Calculated properties

Within PBE0-D3(BJ)//ωB97X-D3(BJ), the reactant complex of the gas-phase ligand exchange Cu(P(CH3)3)(acac) + Si2H6 → CuH(P(CH3)3) + CH3C(O)CHC(CH3)OSiH2SiH3 (singlet; acac: acetylacetonate) (remark: not checked against measurements) is found to have an enthalpy minus the summed enthalpies of the isolated reactants, all at 298 K of -28.4 kJ/mol. Within HSE06 at r2SCAN's lattice, the Be-Mg pair (Be_In–Mg_In) in InP (charge 0, Cs symmetry, local vibrational mode: the highest of 11 found about its light atoms) (remark: the defect has a further local mode, which wasn't calculated; further local modes may be missing) is found to have a vibrational wavenumber in the harmonic approximation using a cell with 64 sites and a single k point of 566 1/cm. Within r2SCAN+rVV10, a gain peak (mostly the N-H stretch of weakly hydrogen-bonded NH2 bonded to Hf and Si) in the infrared difference spectrum (after less before, reacting groups only, field normal to the surface, 20 cm-1 line width) of the step N-H* + Hf(NEtMe)4 → N-Hf(NEtMe)3* + HNEtMe on α-cristobalite SiO2(101) with 4.9 NH2 per nm² (1.6 nm² cell) (remark: not checked against measurements; one of several forms of this termination; the product may have lower forms) is found to have a per-cell gain in infrared absorption intensity, given as that of one equally tall line of 21 km/mol. An In atom (bonded to 5 O at 2.08 to 2.18 Å) in In-Ga-Zn oxide (amorphous, 2:3:1 metal atomic ratio) (undefected host, quenched structure no. 7) was studied in r2SCAN with semicore states (remark: such values missed their lab check, which had only other elements; a learned potential made the glass), where its ¹¹⁵In C_Q equals 268 MHz. Within ωB97M-V/SMD//B3LYP-D4, the SiF3-SiH2F silicon model cluster at the second transition state of aqueous H2O2 oxidation of its Si-Si bond (3 further explicit waters, etchant at 1 mol/L, multistep oxidation; at this point: H transfer) is found to have a bond order (Wiberg) of the Si–Si linkage to the departing fragment of 0.87, an intrinsic atomic orbital partial charge on the central silicon atom of 1.59 e and a charge of the departing Si atom in the intrinsic atomic orbital basis of 0.88 e. An In atom (bonded to 5 O; 2.49 Å from the defect) at an O vacancy holding one H (charge +1; as H on metal; the missing O was bonded to 2 In and 1 Ga; nearest metals Ga at 1.8 Å, In at 2.5 Å, In at 2.5 Å, Zn at 3.2 Å and In at 3.6 Å) in amorphous In-Ga-Zn oxide (In:Ga:Zn = 5:1:6) was studied in HSE06 on r2SCAN geometries (remark: such values missed their lab check, which had only other elements; a learned potential made the glass), where its ¹¹⁵In C_Q equals -291 MHz. Within LAK on r2SCAN geometries, a Ga atom (bonded to 5 O; 3.25 Å from the defect) at an O vacancy holding two H (charge 0; as two H on metals; the missing O was bonded to 3 Ga; nearest metals Ga at 1.9 Å, Ga at 2.3 Å, Ga at 2.7 Å, Ga at 3.0 Å and Ga at 3.3 Å) in amorphous oxide of In and Ga in the atomic ratio 1:2 (remark: such values missed their lab check; a learned potential made the glass; includes a lasting rearrangement of the glass) is found to have a C_Q(⁷¹Ga) of 11.4 MHz. Within HSE06 on r2SCAN+rVV10 geometries, tetragonal (P42/nmc) Hf0.5Zr0.5O2 with Al on 6.25% of the cation sites, Ti on 3.12% of the cation sites and compensating vacancies on 1.56% of the O sites (stress-free, one quasi-random Zr15Hf14Al2TiO63 cell) (remark: the same calculation in r2SCAN+rVV10 missed its lab check; the tetragonal cell is distorted, and is tetragonal only on average) is found to have an energy relative to the polar orthorhombic Pca2_1 phase of -14.4 meV per formula unit. Rh(100) with adsorbed SiCl2 was studied in optB88-vdW//rev-vdW-DF2 (remark: the same calculation in rev-vdW-DF2 missed its lab check; some starts fell apart, so it may be short-lived), where its adsorption energy E_ads (negative = bound) equals -3.52 eV and its ΔEf (vs. HCl(g), SiH4(g), H2(g)) equals -3.77 eV. Within rev-vdW-DF2 on r2SCAN+rVV10 geometries, the reaction Ti-O + HBr → Ti-Br + H-O of one molecule with one Ti-O bond in amorphous TiO2 (at one 1.74 Å bond picked as typical, with the attacked Ti bonded to 6 O, and the leaving O to 2 Ti at an angle of 165° to the bond) (remark: the same calculation in r2SCAN+rVV10 missed its lab check on reaction energies; a learned potential made the glass; other bonds change too; the search is unsure in glasses with a metal; the molecule splits at another bond first; the attacked bond doesn't fully break) is found to have an energy of reaction from the separated gas molecule and glass, negative when energetically favored of 1.78 eV. An interstitial Co atom in hafnon (HfSiO4) was studied in G0W0@r2SCAN + r2SCAN relaxation energies (remark: a lower state may be missing; less sure for a partly filled d or f shell; the host's gap may be too narrow; not converged with the cell's size; not checked against measurements), where its (0/-1) charge transition level above the VBM equals 6.05 eV and its (-1/-3) charge transition level above the VBM equals 7.05 eV. The etch step (*N)3SiF + HF(g) + NH3(g) → (*N)2SiF2 + *NH + NH3(g) (HF breaking the Si-N back bond, with NH3 as the proton's relay) on amorphous Si3N4 with 4.3 F and 4.3 NH per nm² (at the Si that starts bonded to F at 1.58, N at 1.73, N at 1.77 and N at 1.80 Å, whose 1.80 Å bond breaks, 1.16 nm² cell) was studied in rev-vdW-DF2//r2SCAN+rVV10 (remark: r2SCAN+rVV10 missed its lab check on barriers; a barrierless path may exist; a higher saddle may lie on the way; a lower path may exist; its edge-sharing tetrahedra may be unusually reactive; one patch of a glass that a learned potential made; one site of one small amorphous model; the saddle covers only a later part of the step; the saddle covers only part of the step; the surface is metastable, as it has a lower form), where its reverse activation energy relative to the adsorbed products equals 3.07 eV.